Formula, System, Theory, Remark, Core-level C 1s binding-energy shift (relative to C bonded to 3 H and C in gaseous SiH2(NHtBu)2) [eV]
amorphous SiO2 with 4.1 OH per nm², "C atom (in a molecule with no bond to the surface; bonded to 3 H and C; one of 6 alike) of intact adsorbed SiH2(NHtBu)2, coverage 0.69 per nm²", PBEsol ΔSCF on r2SCAN+rVV10 geometries, "not checked against measurements; one small patch, and a learned potential made the glass; the surface is metastable, as it has a lower form", -0.30